Simulation summary

With r2SCAN, we obtain for Ca6Ga2O (P21/c, monoclinic) (remark: the magnetic order is undecided) a magnetic moment of 0.22 μB per atom.